{"formula": "Li₄Tl₂CTe", "sg": "R3̄m", "case": "on the lattice of Li4Tl2CSe", "xc": "GGA-PBE", "average nearest-neighbor distance [Å]": 2.633, "average nearest-neighbor distance at the 8-coordinate Te site [Å]": 2.647}
{"formula": "SnSi₄ (tin silicide)", "sg": "R3m", "case": "on the lattice of GeSi4", "xc": "GGA-PBEsol", "average nearest-neighbor distance [Å]": 2.320, "average nearest-neighbor distance at the 4-coordinate Sn site [Å]": 2.462}
{"formula": "WMoSTe₃", "sg": "P3m1", "case": "+3.6% shear strain between [11-20] and [0001]", "xc": "rVV10", "average nearest-neighbor distance [Å]": 2.661, "minimum first-shell distance around Te [Å]": 2.740, "d_max from Te to its first coordination shell [Å]": 2.770}
{"formula": "ZrHfN2", "sg": "Pmmn", "case": "-2.25% uniaxial strain along [010], other dimensions held", "xc": "GGA-PBE", "average nearest-neighbor distance [Å]": 2.252, "minimum first-shell distance around Zr [Å]": 2.285, "d_max from Zr to its first coordination shell [Å]": 2.293}